Formula & Theory & Mean atomic volume [Å3/atom] \\
\hline
skutterudite LaRu₄P₁₂ & r2SCANh & 15.4 \\